NbB<sub>2</sub> (niobium diboride) (P6/mmm) (with the lattice vectors of ZrB<sub>2</sub>) was studied in rev-vdW-DF2, where its density of states within about 0.2 eV of the Fermi level equals 0.426 states/eV per atom and its mean Fermi velocity equals 7.156 10⁵ m/s.